Simulation summary

We ran HSE on a neutral tungsten antisite on the tantalum site (3-fold site) in tantalum niobium tungsten carbide Ta2NbWC3 (space group No. 160) (calculated in a cell of 28 atoms) and found that its density of states within about 0.4 eV of the Fermi level is 0.305 states/eV per atom.
We ran GGA-PBEsol on a neutral platinum vacancy (next to 8 Al and 2 Ir) in IrPt2CuAl8 intermetallic (space group No. 21) (calculated in a cell of 36 atoms) and found that its density of states within about 0.4 eV of the Fermi level is 0.407 states/eV per atom.
We ran r2SCAN+SOC on sulfur substituting for phosphorus in zirconium copper phosphide Zr4CuP (space group No. 124) (1 out of 4) and found that its density of states within about 0.4 eV of the Fermi level is 0.811 states/eV per atom.
We ran BEEF-vdW on Zn substituting for Si in Mg2LaSi2 (space group P4/mmm) (1 in 16) and found that its density of states within about 0.4 eV of the Fermi level is 0.363 states/eV per atom.
We ran GGA-PBEsol on a neutral lanthanum vacancy in LaRhPtAl2 intermetallic (space group No. 129) (calculated in a cell of 30 atoms) and found that its density of states within about 0.4 eV of the Fermi level is 0.537 states/eV per atom.
We ran OFR2 on a neutral molybdenum self-interstitial in Mo6SnSe8 Chevrel phase (calculated in a cell of 30 atoms) (remark: doubtful: the average over energy may be far from the value at the Fermi level itself, and can even change the other way) and found that its density of states within about 0.4 eV of the Fermi level is 0.330 states/eV per atom.
When a neutral Nb vacancy (site 3 of 3) in Nb2TiC3 (space group C2/m) (36-atom cell) is calculated with optB88-vdW, the density of states within about 0.4 eV of the Fermi level is 0.299 states/eV per atom.
When Pd6AgBi intermetallic (space group No. 123) is calculated with GGA-PBEsol, the density of states within about 0.4 eV of the Fermi level is 0.768 states/eV per atom, the shear modulus (Hill average) is 37.20 GPa, the Young's modulus (Hill average) is 103.9 GPa, the elastic constant C11 is 254.9 GPa, the elastic constant C12 is 102.5 GPa and the elastic constant C13 is 148.6 GPa.
We ran v2-sregTM on hafnium substituting for yttrium in CrB-type yttrium monosilicide (space group No. 63) (1 out of 16) and found that its density of states within about 0.4 eV of the Fermi level is 0.514 states/eV per atom.
We ran HSE on a neutral Nb vacancy (site 1 of 4) in Ti2Nb4CN5 (space group P1) (36-atom cell) and found that its density of states within about 0.4 eV of the Fermi level is 0.270 states/eV per atom.
We ran r²SCAN on NpIrSn intermetallic (space group No. 189) (remark: doubtful: the cell isn't fully relaxed) and found that its density of states within about 0.4 eV of the Fermi level is 0.835 states/eV per atom, its spin polarisation near the Fermi level is 54.14 % and its largest spin moment on one atom is 3.636 μB.
When molybdenum substituting for nickel in B2 nickel monoaluminide (1 out of 16) is calculated with DFT-LDA, the density of states within about 0.4 eV of the Fermi level is 0.469 states/eV per atom.